* CoFe$_4$Zr$_5$(110) surface (P4/mmm), 6.6 Å thick film: HSE theoretical energy band gap 0.00 eV
* PPt$_6$Y$_2$(0001) surface (R$\bar{3}$m), 17.0 Å thick film: HSE theoretical energy band gap 0.00 eV
* AsNa$_6$PS$_8$ (Pm): LDA reflectance at 589 nm 14.47 %, real part of the complex refractive index at 589 nm 2.228, imaginary part of the refractive index at 589 nm 0.002, real part of the complex refractive index at 193 nm 2.055, imaginary part of the refractive index at 193 nm 1.508
* IrPd$_2$Sn$_4$, (10$\bar{1}$1) surface slab, film thickness ~11 Å, plane indexed on the ordered lattice, Pb replacing the outermost Sn atoms: HSE density of states within about 0.2 eV of the Fermi energy 0.370 states/eV per atom
* RuBiPb (Fdd2): SOGGA volume per atom 23.4 Å³/atom
* WC-type NNb, La$_{Nb}$, 1/18 substitution: vdW-DF3-opt1 (remark: doubtful: it includes the strain energy of another functional's geometry) energy of substitution 3.69 eV
* As$_4$CdPb$_2$Zn (I$\bar{4}$): r²SCAN ρ 6.542 g/cm³, mean nearest-neighbour distance 2.559 angstrom, a-axis length 6.075 angstrom, c lattice constant 12.27 angstrom, average distance d$_{avg}$ from Pb to the 4 nearest atoms 2.725 angstrom
* PbSSeSn(010) surface (Cm), 8.5 Å thick film: HSE γ$_{surf}$ 0.26 J m⁻²
* CaCrO$_3$, (001) surface slab, about 8 Å thick, with selenium in place of the outermost oxygen: r²SCAN magnetic moment 0.53 μB/atom
* Ta3W3Mo2 (P-1), neutral Mo-on-Ta antisite (next to 8 W), 32-atom cell: r²SCAN average displacement of first-nearest-neighbor atoms away from the defect site -0.024 angstrom, maximum host-atom displacement 0.025 angstrom
* Ge$_4$LaRh$_2$Y (C2/m), Sn$_{Ge}$ (site 2 of 3), 1/16 substitution: r²SCAN cell length b 8.965 angstrom, c lattice constant 4.380 angstrom, mean dopant–neighbour distance over the 3 closest atoms 2.647 angstrom, change in cell volume per atom 1.428 %
* NiGe2 (Fm-3m), neutral C interstitial, 24-atom cell, Ni-rich: LAK (remark: doubtful: it includes the strain energy of another functional's geometry) defect formation enthalpy ΔH$_f$ 4.72 eV
* Ir$_2$RhW (Amm2), v$_{W}$ (q = 0) (site 2 of 2), 32-atom cell, chemical potentials of the pure elements: HSE (remark: doubtful: it includes the strain energy of another functional's geometry) defect formation enthalpy ΔH$_f$ 2.74 eV
* Fe$_6$Ti$_7$ (R$\bar{3}$m): EAM (force field) volume per atom 14.4 Å³/atom
* Ca$_2$Pt$_4$ScSi$_3$ (C222), v$_{Si}$ (q = 0) (8-fold site), supercell size: 30 atoms: HISS density of states within about 0.4 eV of the Fermi energy 0.424 states/eV per atom
* YTaN2 (Pnma), (010) surface, 8.0 Å film: MVS work function φ 3.55 eV
* GaMnRh$_6$ (Pmmm), In$_{Ga}$, 1/4 substitution: LDA density of states within about 0.4 eV of the Fermi energy 1.062 states/eV per atom, total magnetization of the cell 0.003 μB, maximum local spin moment 2.496 μB
* CCeCr$_2$Si$_2$ (P4/mmm), v$_{Ce}$ (q = 0), 24-atom cell, chemical potentials of the pure elements: rMS-RPBEl (remark: doubtful: it includes the strain energy of another functional's geometry) defect formation enthalpy ΔH$_f$ 4.68 eV
* S$_5$Se$_3$V$_4$ (Cm): LDA (remark: doubtful: it includes the strain energy of another functional's geometry) formation energy referenced to the P$\bar{3}$m1 phases of VSe$_2$ and VS$_2$ -1.370 meV atom⁻¹
* CsMo$_2$O$_8$V(10$\bar{1}$0) surface (P$\bar{3}$m1), 4.9 Å thick film: v2-sregTM maximum local spin moment 0.682 μB
* MnPt$_2$Zr(100) surface (I$\bar{4}$m2), 3.9 Å thick film: vdW-DF-C09 magnetic moment 1.09 μB/atom
* GaLaSe$_2$ (Pmc2$_1$): MS0 harmonic average of the effective mass of holes over crystal directions 0.372 mₑ
* HgS$_2$Te$_3$Zn$_4$(010) surface (Cm), 4.1 Å thick film: HISS+SOC EA 2.97 eV
* Ge$_2$Nb$_2$Ta (P4/mbm): GGA-PBEsol formation energy from the elements -0.47 eV/atom
* BeSe$_2$Zn (Pmc2$_1$): HSE theoretical energy band gap 3.42 eV
* BiLa$_4$P$_2$Te (P2/m): GGA-PBEsol volume per atom 30.0 Å³/atom
* Ge$_3$Si$_2$Sn$_3$ (Cm): mBEEF (remark: doubtful: it includes the strain energy of another functional's geometry) formation energy from the elements 0.09 eV/atom
* Co$_8$Ta(110) surface (I4/mmm), 10.6 Å thick film: r2SCAN+rVV10 magnetic moment 1.41 μB/atom
* Cd$_6$SeTe$_5$ (P1), v$_{Te}$ (q = 0) (site 4 of 5), 24-atom cell, chemical potentials of the pure elements: GGA-PBEsol defect formation enthalpy ΔH$_f$ 2.42 eV
* Hg$_7$Se$_3$Te$_4$ (Cm), Li$_{Hg}$ (site 6 of 7), 1/21 substitution: mBEEF (remark: doubtful: it includes the strain energy of another functional's geometry) energy of substitution -1.29 eV
* Al$_7$Ni$_5$Pt$_2$ (P2/m): SevenNet-l3i5 (machine-learned potential) bulk modulus B 167 GPa
* TlSbSe2 (P1), As substituting for Se (site 2 of 4), 1 in 24: LDA (remark: doubtful: it includes the strain energy of another functional's geometry) energy of substitution 1.50 eV